Simulation summary

Q: What does r2SCAN give for substitutional Hg at the Σ5(210)[001] symmetric tilt grain boundary in fcc Al (uniaxial tensile strain along the GB normal at 0 K with fixed transverse dimensions, one mercury atom per 0.18 nm² of GB, bicrystal of 32 sites, 4.0 Å wide at its narrowest, 15 Å between GBs, strain measured from the undoped bicrystal's length) (remark: not fully relaxed)?
A: The radius of the largest void, to the nearest nucleus (at 18% strain) is 2.8 Å and the largest lateral slip between neighbouring atoms (at 18% strain) is 4.0 Å.